First-principles data

PBEsol run on Mg9Si5 [P63/m], Ge substituting for Si (site 2 of 3), 1 in 10 finished: ΔE_sub = -0.30 eV
LDA run on W₂MoAl [Ama2], Nb-on-Mo substitution (NbMo), on 1 of 8 sublattice sites (remark: doubtful: it includes the strain energy of another functional's geometry) finished: ΔE_sub = -0.07 eV
r2SCAN run on La₂AgZn₄Ge₃ [C222], Al-on-Ge substitution (AlGe) (4-fold site), on 1 of 9 sublattice sites finished: ΔE_sub = -0.06 eV
HSE06 run on YUO₄ [I4₁/amd], Pa-on-U substitution (PaU), on 1 of 4 sublattice sites (remark: doubtful: the cells may differ in a second way, such as a distortion that only some of them made, so their differences needn't come from the stated change) finished: ΔE_sub = -2.12 eV
PET-OMat-S+D3(BJ) (machine-learned potential) run on Zr₃Ti₂S₁₀ [P1̄], P-on-S substitution (PS) (site 3 of 5), on 1 of 20 sublattice sites finished: ΔE_sub = 2.53 eV
WC run on CaAgRhH6 [F-43m], Mn substituting for Rh, 1 in 4 (remark: doubtful: it includes the strain energy of another functional's geometry) finished: ΔE_sub = 2.18 eV
BEEF-vdW run on SrSc₂Te₄ [P2₁/m], Y-on-Sr substitution (YSr), on 1 of 4 sublattice sites (remark: doubtful: it includes the strain energy of another functional's geometry) finished: ΔE_sub = 0.68 eV
PET-OMAD-S (machine-learned potential) run on Ba₃Ga₂Al₃ [P6₃/mmc], Cu-on-Ga substitution (CuGa), on 1 of 8 sublattice sites finished: ΔE_sub = 0.98 eV
optB88-vdW run on VW₂B₂ [P4/mbm], Ti-on-vanadium substitution (Ti(V)), on 1 of 6 sublattice sites (remark: doubtful: it includes the strain energy of another functional's geometry) finished: ΔE_sub = -0.21 eV
MACE-MPA-0+D3(BJ) (machine-learned potential) run on cadmium silicon phosphide chalcopyrite, Cr-on-Cd substitution (CrCd), on 1 of 10 sublattice sites finished: ΔE_sub = 0.73 eV
r2SCAN run on Ta2VO6 [P42/mnm], F substituting for O (site 2 of 2), 1 in 24 (remark: not the ground state) finished: ΔE_sub = 0.75 eV
PET-OMat-S (machine-learned potential) run on LaNiAl [P2₁/c], Si-on-Al substitution (SiAl), on 1 of 8 sublattice sites finished: ΔE_sub = -0.57 eV